{"formula": "PtO₂", "sg": "Cmce, no. 64", "xc": "r²SCAN+rVV10", "mean Bader charge (Pt) [e]": 1.60, "mean Bader charge (O) [e]": -0.80}
{"formula": "Zr3Co5B2", "sg": "P4/mbm", "xc": "DFT (r2SCAN)", "mean Bader charge (Zr) [e]": 1.53, "mean Bader charge (Co) [e]": -0.66, "mean Bader charge (B) [e]": -0.65}
{"formula": "C₂₈H₃₀N₄O₄", "sg": "P-1, no. 2", "xc": "r²SCAN+rVV10", "mean Bader charge (C) [e]": 0.26, "mean Bader charge (H) [e]": 0.09, "mean Bader charge (O) [e]": -1.19, "mean Bader charge (N) [e]": -1.32}
{"formula": "RbAg₂TaBr₈", "sg": "P-1, no. 2", "xc": "r²SCAN+rVV10", "mean Bader charge (Rb) [e]": 0.87, "mean Bader charge (Ag) [e]": 0.50, "mean Bader charge (Ta) [e]": 2.29, "mean Bader charge (Br) [e]": -0.52}
{"formula": "Mg₄ZnSe₅", "sg": "R3m, no. 160", "xc": "r²SCAN+rVV10", "mean Bader charge (Mg) [e]": 1.65, "mean Bader charge (Zn) [e]": 0.84, "mean Bader charge (Se) [e]": -1.49}
{"formula": "SnV2Cl6", "sg": "C2/m", "xc": "r²SCAN+U+rVV10", "mean Bader charge (Sn) [e]": 1.32, "mean Bader charge (V) [e]": 1.44, "mean Bader charge (Cl) [e]": -0.70}
{"formula": "Nb2W", "sg": "Fmmm", "xc": "DFT (r2SCAN)", "mean Bader charge (Nb) [e]": 0.24, "mean Bader charge (W) [e]": -0.49}
{"formula": "Y₂Pd₃Ag₂", "sg": "C2/m, no. 12", "xc": "DFT (r2SCAN)", "mean Bader charge (Y) [e]": 1.77, "mean Bader charge (Pd) [e]": -0.86, "mean Bader charge (Ag) [e]": -0.48}
{"formula": "TiNbSnC", "sg": "P-3m1, no. 164", "xc": "DFT (r2SCAN)", "mean Bader charge (Ti) [e]": 1.50, "mean Bader charge (Nb) [e]": 1.27, "mean Bader charge (Sn) [e]": -0.77, "mean Bader charge (C) [e]": -2.00}
{"formula": "Ag₂AlF₆", "sg": "P2₁/c, no. 14", "xc": "DFT (r2SCAN)", "mean Bader charge (Ag) [e]": 1.09, "mean Bader charge (Al) [e]": 2.63, "mean Bader charge (F) [e]": -0.80}
{"formula": "TiCoRh₄Zn₂", "sg": "P4/mmm, no. 123", "xc": "DFT (r2SCAN)", "mean Bader charge (Ti) [e]": 1.56, "mean Bader charge (Co) [e]": 0.49, "mean Bader charge (Rh) [e]": -0.69, "mean Bader charge (Zn) [e]": 0.35}
{"formula": "La₃AuSn₃", "sg": "C2/m, no. 12", "xc": "DFT (r2SCAN)", "mean Bader charge (La) [e]": 1.37, "mean Bader charge (Au) [e]": -1.21, "mean Bader charge (Sn) [e]": -0.97}
{"formula": "La₄ZnIn", "sg": "C2/m, no. 12", "xc": "DFT (r2SCAN)", "mean Bader charge (La) [e]": 0.69, "mean Bader charge (Zn) [e]": -1.32, "mean Bader charge (In) [e]": -1.44}
{"formula": "InAlCrF6", "sg": "C2", "xc": "r²SCAN+U", "mean Bader charge (In) [e]": 0.98, "mean Bader charge (Al) [e]": 2.63, "mean Bader charge (Cr) [e]": 1.60, "mean Bader charge (F) [e]": -0.87}
{"formula": "Ca₂Au₂Al", "sg": "C2/c, no. 15", "xc": "DFT (r2SCAN)", "mean Bader charge (Ca) [e]": 1.40, "mean Bader charge (Au) [e]": -1.82, "mean Bader charge (Al) [e]": 0.85}
{"formula": "YIrBN", "sg": "P4/nmm, no. 129", "xc": "DFT (r2SCAN)", "mean Bader charge (Y) [e]": 1.98, "mean Bader charge (Ir) [e]": -0.74, "mean Bader charge (B) [e]": 0.86, "mean Bader charge (N) [e]": -2.09}